Q: What does r2SCAN give for a Ho/GaP(001) stack?
A: The interface energy is -2.96 J/m².

Q: What does r²SCAN+rVV10 with HSE06 band edges give for WSi2N4 on Bi2Te2Se?
A: The electron barrier from the lower sheet into the upper is 1.97 eV.